Simulation summary

compound; theory; interfacial energy γ [J m⁻²]
YAs on top of CdZnTe2(001); r2SCAN; 0.23